r2SCAN+rVV10 predicts that the (0001) surface of Ni2Te4Br in R-3m (no spin) has a γ_surf of 0.27 J m-2.
DFT (r2SCAN) gives a (110) slab of niobium molybdenum antimonide Nb4MoSb4 in No. 87 a γ_surf of 0.71 J m-2.
DFT (r2SCAN) gives strontium pyroarsenate in No. 12 a volume per atom of 16.2 Å3/atom.
DFT (r2SCAN) gives the neodymium technetium nitride Nd2TcN3 in No. 71 (remark: 4f moments left out) a net magnetic moment μ of 0.00 μB/atom.
DFT (r2SCAN) predicts that Ca2Pt4As2P in I-4m2 has a volume per atom of 18.9 Å3/atom.
DFT (r2SCAN) gives the zirconium lead carbide Zr3PbC in No. 221 a rigidity modulus of 24 GPa and an elastic modulus (E) of 68 GPa.
an estimate of Ce³⁺'s light (r2SCAN+U ΔSCF and a learned potential's force constants, scaled to measurement) predicts that the barium lanthanum aluminum oxide BaLaAlO4 in No. 19 has an estimated Ce³⁺ 5d→4f emission energy of 2.92 eV.
r2SCAN+U predicts that Y7NbMo8F48 in P-1 has a bulk modulus B of 7 GPa.
DFT (r2SCAN) predicts that 2H-CuAlO2 in P63/mmc has a formation energy from the elements of -2.29 eV/atom.
DFT (r2SCAN) gives the copper gallium selenide CuGa5Se8 in No. 5 a rigidity modulus of 27 GPa and an elastic modulus (E) of 68 GPa.
DFT (r2SCAN) predicts that Ag2BeSiTe4 in No. 121 has a net magnetic moment μ of 0.00 μB/atom.
DFT (r2SCAN) predicts that the hafnium indium nitride Hf6In2N in No. 225 has a rigidity modulus of 46 GPa and an elastic modulus (E) of 123 GPa.
the study of adsorption in HSE06 (starting from r2SCAN's structures) predicts that the (001) surface of TiVN in P4/nmm has an E_ads(H) from HSE06 of 0.25 eV, an energy of adsorption of OH from the Heyd–Scuseria–Ernzerhof (HSE06) functional of -0.365 eV and a ΔE_ads(H) − ΔE_ads(OH) (HSE06) of 0.62 eV.
r2SCAN+U gives Na2CoGeO4 in No. 7 a lowest antisite pair formation energy of 0.92 eV.
r2SCAN+rVV10 gives ThPt2 intermetallic in No. 139 a net magnetic moment μ of 0.00 μB/atom.
RPA on RPBE's orbitals, for r2SCAN's lowest face predicts that LiSr2Zn intermetallic in No. 38 has a surface energy γ (RPA) of 0.43 J m-2.